First-principles data

- clean GaAs(110), etch step (*AsH)(*Br)2GaBr → the surface without it + GaBr3(g) (GaBr3 leaving; once the site has reacted with 3 HBr), A<sub>cell</sub> = 1.35 nm²: rev-vdW-DF2//r2SCAN+rVV10 (remark: not checked against measurements) rxn energy (to sep. products) 1.31 eV
- PtAl<sub>2</sub> (No. 225), unsupported 0.42-nm-thick nanosheet with (110) faces, made, number of atomic layers: 2, T: 300 K, transport axis: [001]: PBEsol on rescaled r2SCAN geometries (remark: not checked against measurements) ballistic-limit G/W (chemical potential shift Δμ = -0.2 eV) 4.89 G₀/nm, ballistic-limit G/W (chemical potential shift Δμ = -0.1 eV) 5.04 G₀/nm, ballistic-limit G/W (chemical potential shift Δμ = +0.1 eV) 5.96 G₀/nm, ballistic-limit G/W (chemical potential shift Δμ = +0.2 eV) 4.87 G₀/nm